At the DFT (r2SCAN) level, an O atom (bonded to 3 Ga and 1 Zn; 2.75 Å from the defect) at an O vacancy (charge +2; the missing O was bonded to 1 In, 2 Ga and 1 Zn; nearest metals Ga at 2.3 Å, In at 2.4 Å, Ga at 2.5 Å, Ga at 2.8 Å and Zn at 2.9 Å) in InGaZnO$_4$ with an amorphous structure (remark: such values missed their lab check; a learned potential made the glass) shows a quadrupole coupling C_Q of ¹⁷O of -3.08 MHz and a field-gradient asymmetry η of 0.56.